DFT results

At the r2SCAN on r2SCAN+rVV10 geometries level, a C atom (bonded to 3 H and Al) of intact adsorbed AlMe2Cl on clean (10-10)-oriented AlN surface (coverage 1.08 per nm²) (remark: at best metastable, as a reacted form is lower) shows a Bader charge of C (ground state) of -0.72 e, a Bader charge of C (with the core hole, counting its charge) of -1.37 e and an adsorbate's gain of Bader electrons with the core hole (which overstates the charge transfer) of 0.15.

At the r2SCAN on r2SCAN+rVV10 geometries level, a C atom (bonded to 3 H and C; one of 4 alike) of intact adsorbed SiH3(NiPr2) on clean (100)-oriented TiN surface (coverage 0.86 per nm²) (remark: the hole is probably overscreened in this small cell; a charge-transfer final state, so the main line may lie higher) shows a Bader charge of C (with the core hole, counting its charge) of -1.18 e and an adsorbate's gain of Bader electrons with the core hole (which overstates the charge transfer) of 0.65.